At the r2SCAN+rVV10 level, Hg3AsSe4I in P63mc shows a phonon cutoff frequency of 274 cm^-1, an average phonon frequency ⟨ω⟩ of 111 cm^-1, a first-moment Debye temperature of 212 K, a largest phonon band gap of 40 cm^-1, a ZPVE of 20.6 meV per atom and a specific heat at constant volume at 298 K of 0.194 kJ/(kg K).